First-principles data

r²SCAN gives an In atom (with a share of the trapped electrons; neighbours O at 2.15, 2.18, 2.24 and 2.26 Å; nearest metal Zn at 2.68 Å; 3.42 Å from the defect) at interstitial H (charge -1; as a hydroxyl; nearest metals In at 2.3 Å, Zn at 2.3 Å, Zn at 2.6 Å, In at 2.7 Å and In at 2.8 Å) in amorphous In-Ga-Zn-O (In:Ga:Zn = 3:1:1) (remark: such values missed their lab check, which had only other elements; a learned potential made the glass; it may ionize in a larger cell; metals trap two of the electrons, and in HSE06 such forms are almost never as stable as charge +1) a nuclear quadrupole interaction constant C_Q(¹¹⁵In) of 157 MHz and an asymmetry parameter η of the electric field gradient tensor of 0.50.

r²SCAN gives an In atom (bonded to 6 O at 2.10 to 2.36 Å) in amorphous In-Ga-Zn-O (In:Ga:Zn = 10:1:1) (no defects, quench #6) (remark: such values missed their lab check, which had only other elements; a learned potential made the glass) a nuclear quadrupole interaction constant C_Q(¹¹⁵In) of 170 MHz and an asymmetry parameter η of the electric field gradient tensor of 0.56.

LAK on r2SCAN geometries predicts that an In atom (with a share of the trapped electrons; neighbours O at 2.05, 2.09 and 2.23 Å; nearest metal Ga at 2.62 Å; 2.1 Å from the defect) at an O vacancy holding one H (charge -1; as H on metal; the missing O was bonded to 2 In, 1 Ga and 1 Zn; nearest metals Ga at 2.1 Å, In at 2.1 Å, Zn at 2.5 Å, In at 2.5 Å and In at 3.6 Å) in amorphous In-Ga-Zn-O (In:Ga:Zn = 3:2:1) (remark: such values missed their lab check, which had only other elements; a learned potential made the glass; metals trap two of the electrons, and in HSE06 such forms are almost never as stable as charge +1; includes a lasting rearrangement of the glass) has a nuclear quadrupole interaction constant C_Q(¹¹⁵In) of -422 MHz and an asymmetry parameter η of the electric field gradient tensor of 0.66.

HSE06 on r2SCAN geometries gives an In atom (bonded to 5 O; 2.87 Å from the defect) at interstitial H (charge +1; as a hydroxyl; nearest metals In at 2.6 Å, In at 2.7 Å, In at 2.8 Å, In at 2.9 Å and In at 3.0 Å) in amorphous oxide of In and Zn in the atomic ratio 5:1 (remark: such values missed their lab check, which had only other elements; a learned potential made the glass) a nuclear quadrupole interaction constant C_Q(¹¹⁵In) of -257 MHz.

r²SCAN predicts that an In atom (bonded to 6 O; 3.20 Å from the defect) at an O vacancy (charge +2; the missing O was bonded to 2 In and 1 Zn; nearest metals Zn at 2.1 Å, In at 2.4 Å, In at 2.8 Å, Zn at 3.1 Å and Zn at 3.1 Å) in amorphous In-Ga-Zn-O (In:Ga:Zn = 2:1:3) (remark: such values missed their lab check, which had only other elements; a learned potential made the glass; includes a lasting rearrangement of the glass) has a nuclear quadrupole interaction constant C_Q(¹¹⁵In) of 150 MHz and an asymmetry parameter η of the electric field gradient tensor of 0.69.

HSE06 on r2SCAN geometries predicts that an In atom (bonded to 5 O; to 6 O without the defect; 2.81 Å from the defect) at an O vacancy holding one H (charge +1; as H on metal; the missing O was bonded to 3 In and 1 Zn; nearest metals Zn at 2.0 Å, In at 2.1 Å, In at 2.2 Å, In at 2.8 Å and In at 3.5 Å) in amorphous In-Zn oxide (In:Zn = 2:1) (remark: such values missed their lab check, which had only other elements; a learned potential made the glass; the sign means little, as η is near 1) has a nuclear quadrupole interaction constant C_Q(¹¹⁵In) of 296 MHz.

r²SCAN gives an In atom (bonded to 5 O at 2.09 to 2.21 Å) in amorphous In2O3 (defect-free, quenched sample 7) (remark: such values missed their lab check, which had only other elements; a learned potential made the glass) a nuclear quadrupole interaction constant C_Q(¹¹⁵In) of 194 MHz and an asymmetry parameter η of the electric field gradient tensor of 0.89.

HSE06 on r2SCAN geometries gives an In atom (bonded to 4 O and 1 H; to 5 O without the defect; 2.12 Å from the defect) at an O vacancy holding one H (charge +1; as H on metal; the missing O was bonded to 1 In and 2 Ga; nearest metals Ga at 1.9 Å, In at 2.2 Å, Ga at 2.4 Å, Ga at 2.9 Å and Ga at 3.5 Å) in amorphous oxide of In and Ga in the atomic ratio 1:1 (remark: such values missed their lab check, which had only other elements; a learned potential made the glass) a nuclear quadrupole interaction constant C_Q(¹¹⁵In) of 151 MHz.

HSE06 on r2SCAN geometries gives an In atom (bonded to 6 O; 3.89 Å from the defect) at an O vacancy holding one H (charge +1; as H on metal; the missing O was bonded to 2 In and 2 Ga; nearest metals Ga at 2.0 Å, In at 2.0 Å, In at 2.2 Å, Ga at 2.5 Å and Ga at 3.7 Å) in amorphous oxide of In and Ga in the atomic ratio 2:1 (remark: such values missed their lab check, which had only other elements; a learned potential made the glass) a nuclear quadrupole interaction constant C_Q(¹¹⁵In) of -160 MHz.

r²SCAN gives an In atom (bonded to 6 O at 2.16 to 2.25 Å) in amorphous In-Ga oxide (In:Ga = 1:5) (defect-free, quenched sample 4) (remark: such values missed their lab check, which had only other elements; a learned potential made the glass) a nuclear quadrupole interaction constant C_Q(¹¹⁵In) of -120 MHz and an asymmetry parameter η of the electric field gradient tensor of 0.49.

r²SCAN predicts that an In atom (bonded to 5 O; 3.42 Å from the defect) at interstitial H (charge -1; as a hydroxyl; nearest metals Zn at 2.3 Å, Zn at 2.5 Å, In at 2.8 Å, Zn at 3.3 Å and In at 3.3 Å) in amorphous oxide of In and Zn in the atomic ratio 1:1 (remark: such values missed their lab check, which had only other elements; a learned potential made the glass; it may ionize in a larger cell; metals trap two of the electrons, and in HSE06 such forms are almost never as stable as charge +1) has a nuclear quadrupole interaction constant C_Q(¹¹⁵In) of 277 MHz and an asymmetry parameter η of the electric field gradient tensor of 0.16.

HSE06 on r2SCAN geometries predicts that an In atom (bonded to 5 O; 3.54 Å from the defect) at two interstitial H from a split H2 (charge 0; as one H on metal and a hydroxyl; the metals nearest to either H are Zn at 1.7 Å, Zn at 1.8 Å, In at 2.7 Å, Zn at 2.7 Å and Zn at 2.7 Å) in amorphous In-Ga-Zn-O (In:Ga:Zn = 5:1:6) (remark: such values missed their lab check, which had only other elements; a learned potential made the glass) has a nuclear quadrupole interaction constant C_Q(¹¹⁵In) of 191 MHz.

HSE06 on r2SCAN geometries predicts that an In atom (bonded to 6 O; 3.90 Å from the defect) at an O vacancy holding one H (charge +1; as H on metal; the missing O was bonded to 2 In and 2 Ga; nearest metals In at 2.1 Å, Ga at 2.2 Å, Ga at 2.4 Å, In at 2.5 Å and Zn at 2.9 Å) in amorphous In-Ga-Zn-O (In:Ga:Zn = 2:3:1) (remark: such values missed their lab check, which had only other elements; a learned potential made the glass) has a nuclear quadrupole interaction constant C_Q(¹¹⁵In) of -277 MHz.

r²SCAN gives an In atom (bonded to 6 O at 2.08 to 2.29 Å) in amorphous In-Ga oxide (In:Ga = 3:1) (defect-free, quenched sample 5) (remark: such values missed their lab check, which had only other elements; a learned potential made the glass) a nuclear quadrupole interaction constant C_Q(¹¹⁵In) of 296 MHz and an asymmetry parameter η of the electric field gradient tensor of 0.89.